{"compound": "Sr-Ca-La compound Sr6Ca3La5", "space_group": "Pm", "method": "MS2", "remark": "doubtful: it includes the strain energy of another functional's geometry", "ΔH_mix relative to Sr3Ca4 (R3m) and Sr3La4 (R3m) [meV per atom]": 63.68}